DFT results

DFT (PBEsol) gives Nb4CrN5 (space group I4/mmm) (remark: not the ground state) a mean atomic volume of 10.2 A^3/atom. r2SCAN meta-GGA predicts that cubic Na3SbSe4 (space group I-43m) has an enthalpy of formation of -0.88 eV atom⁻¹. DFT (PBEsol) gives B2 ScRu (+3% biaxial strain in the (111) plane) a calculated VBM–CBM gap of 0.00 eV. rev-vdW-DF2 predicts that SnReSe4 (space group P-6m2) (+3.6% shear strain between [11-20] and [1-100]) has a calculated VBM–CBM gap of 0.00 eV. PET-OMat-S (machine-learned potential) predicts that AgCu5Sb2 (space group Amm2) (-1% biaxial strain in the (001) plane) has a mean atomic volume of 16.0 A^3/atom. r2SCAN meta-GGA predicts that Nb2MoVO8 (space group Cmm2) (remark: not the ground state; doubtful) has an enthalpy of formation of -2.62 eV atom⁻¹. r²SCAN+rVV10 predicts that Sr2GeTiO6 (space group P-3m1) has a calculated VBM–CBM gap of 2.91 eV. DFT (PBEsol) predicts that double perovskite Ba2ScNbO6 (remark: without LO-TO splitting) has an ω_max(Γ) of 785 cm^-1.